First-principles data

Formula, System, Theory, m(Ge) within the atomic spheres at t = 131.34 fs [μB], m(Ge) within the atomic spheres at t = 171.09 fs [μB]
clean Si0.5Ge0.5(100) with the p(2×2) buckled-dimer reconstruction, "recoil ejection of Ge from the surface, kick along the outward normal to the Ge atom, which has 2 Ge-Ge and 1 Ge-Si bonds to the surface and is outermost, 1.22 nm² cell at 0 K, one trajectory after a recoil of 7.518 eV", r²SCAN molecular dynamics, 0.66, 0.72